Zr<sub>4</sub>CoCu (001) surface (I422); r2SCAN; work function φ 4.08 eV
SrNiAl<sub>2</sub> (010) surface (Cmcm), spin-unpolarized; r2SCAN; work function φ 2.25 eV
HfBeSi (P63/mmc), (11-24) surface; r2SCAN; work function φ 4.34 eV
Sc<sub>2</sub>GeN (10-10) surface (P6<sub>3</sub>/mmc); PBEsol; work function φ 3.29 eV